Simulation summary

formula; system; theory; remark; result
slab model of the orthorhombic Pca21 Hf0.5Zr0.5O2 (111) surface (free-standing, 5 cation layers); polar axis along c, alternating Hf and Zr planes, 2 H2O adsorbed on each surface and 1 H⁺ transferred from the positive to the negative surface per 45 Å² cell; r2SCAN+rVV10; not checked against measurements; "interplanar spacing of cation planes 1 and 2, indexed from the surface the polarization points toward 2.951 Å; interplanar spacing of cation planes 2 and 3, indexed from the surface the polarization points toward 2.941 Å; interplanar spacing of cation planes 3 and 4, indexed from the surface the polarization points toward 2.949 Å; interplanar spacing of cation planes 4 and 5, indexed from the surface the polarization points toward 2.963 Å"
substrate-free TiO2 film (tetragonal rutile, P42/mnm) with (101) orientation and 6 layers of cations; 2×1 surface unit cell, area 50 Å², H2O adsorbed on both sides, 3 on each; r2SCAN+rVV10; "not checked against measurements; sensitive to the arrangement of H"; "vertical distance from cation layer 1 to cation layer 2, counted from the face where the vacuum level is higher 2.458 Å; vertical distance from cation layer 2 to cation layer 3, counted from the face where the vacuum level is higher 2.514 Å; vertical distance from cation layer 3 to cation layer 4, counted from the face where the vacuum level is higher 2.456 Å; vertical distance from cation layer 4 to cation layer 5, counted from the face where the vacuum level is higher 2.513 Å; vertical distance from cation layer 5 to cation layer 6, counted from the face where the vacuum level is higher 2.454 Å"
a free-standing (010) film of 6 cation layers cut from polar orthorhombic (Pca21) ZrO2; polar axis c, with 1 × (O replaced by NH) on each face per 27 Å² cell; r2SCAN+rVV10; not checked against measurements; "interlayer spacing between cation layers 1 and 2 (numbered from the surface, averaged over both faces) 2.534 Å; interlayer spacing between cation layers 2 and 3 (numbered from the surface, averaged over both faces) 2.699 Å; interlayer spacing between cation layers 3 and 4 (numbered from the surface, averaged over both faces) 2.360 Å"
vacuum-separated HfO2 (001) slab containing 6 cation planes and constructed from the tetragonal structure (space group P42/nmc); ε_∥ = +1.5% (biaxial), both faces clean, (hkl) in the 3.6 × 3.6 × 5.2 Å setting; r2SCAN+rVV10; "not checked against measurements; it may have no barrier to the lower form; only metastable"; "interlayer spacing between cation layers 1 and 2 (numbered from the surface, averaged over both faces) 2.731 Å; interlayer spacing between cation layers 2 and 3 (numbered from the surface, averaged over both faces) 2.564 Å; interlayer spacing between cation layers 3 and 4 (numbered from the surface, averaged over both faces) 2.598 Å"
a free-standing (0001) film of 2 cation layers cut from wurtzite (P63mc) GaN; 2×2 cell, with 3 × (OH⁻ added on the positive face and H⁺ added on the negative face) per 35 Å² cell; r2SCAN+rVV10; not checked against measurements; interplanar spacing of cation planes 1 and 2, indexed from the surface the polarization points toward 2.591 Å
free-standing (0001) film of 4 cation layers cut from layered hexagonal (P63/mmc) AlN; indices based on a 3.3 × 3.3 × 4.1 Å unit cell, bare surfaces; r2SCAN+rVV10; not checked against measurements; "interlayer spacing between cation layers 1 and 2 (numbered from the surface, averaged over both faces) 2.000 Å; interlayer spacing between cation layers 2 and 3 (numbered from the surface, averaged over both faces) 2.083 Å"
free-standing β-Ga2O3 (001) slab (C2/m phase) with 6 cation layers; indices based on a 12.2 × 3.0 × 5.8 Å unit cell, 2×1 supercell, coverage of 2 HF per 37 Å² on each side; r2SCAN+rVV10; not checked against measurements; "interlayer spacing between cation layers 1 and 2 (numbered from the surface, averaged over both faces) 2.707 Å; interlayer spacing between cation layers 2 and 3 (numbered from the surface, averaged over both faces) 2.930 Å; interlayer spacing between cation layers 3 and 4 (numbered from the surface, averaged over both faces) 2.711 Å"
a free-standing (-201) film of 2 cation layers cut from θ (C2/m) Al2O3; indexed on a 11.8 × 2.9 × 5.6 Å cell, bare; r2SCAN+rVV10; "not checked against measurements; the film left that phase as it relaxed, and what it became depends on the search"; vertical distance from cation layer 1 to cation layer 2, counted from the face where the vacuum level is higher 1.446 Å
free-standing (10-10) film of 2 cation layers cut from hexagonal (P-3m1) La2O3; indices based on a 3.9 × 3.9 × 6.1 Å unit cell, bare surfaces; r2SCAN+rVV10; "not checked against measurements; it may have no barrier to the lower form; only metastable"; interlayer spacing between cation layers 1 and 2 (numbered from the surface, averaged over both faces) 3.352 Å